| formula | symmetry | system | functional | remark | result |
|---|---|---|---|---|---|
| ScInO3 | P-3m1, no. 164 | 2/2 SL | PBEsol | - | calculated electronic band gap 1.52 eV |
| PdCuSnBi | P3m1, no. 156 | - | WC | doubtful: it includes the strain energy of another functional's geometry | enthalpy of formation -0.20 eV atom⁻¹ |